Calculated properties

- SiO2(101) (α-cristobalite, 4.9 single silanols/nm²), band of the bend of OH bonded to Si (mixed with the Si-O stretch of OH bonded to Si; motion of the slab's own bonds; the lower in wavenumber of 2 such; 4 modes per cell) at the reacting site after the step O-H* + HfCp2Cl2 → O-Hf(C5H5)2Cl* + HCl, cell area 1.6 nm²: PBEsol (remark: not checked against measurements; the product may have lower forms; rough, from few k-points) infrared intensity (per cell, summed over both in-plane directions) 490 km/mol